Simulation summary

Compound	System	Method	Shortest bond from adsorbate N to surface Co [Å]
HNEt2 adsorbed on bare Co(0001)	molecular adsorption, coverage 1.19 nm⁻²	rev-vdW-DF2	2.14